Computed values

## GaAl₄As₅ (R3m)
HSE06 results
calculated lowest direct bandgap: 2.10 eV
calculated band gap with SOC: 1.95 eV
E_hull (compound itself excluded from the hull): 4 meV atom⁻¹